DFT results

* SrNb6O16 [Amm2]: r2SCAN with spin–orbit coupling hole-band spin splitting 2 meV, conduction-band spin splitting 0.00 meV
* monoclinic Rb$_3$SiTe$_3$ [C2/m, monoclinic]: r2SCAN+rVV10 splitting of the top two valence bands 0.16 eV